When a neutral Hf vacancy in a sheet of Hf2SnS6 (36-atom cell) is calculated with r²SCAN+D3(BJ)-ATM, the ionization potential is 6.73 eV.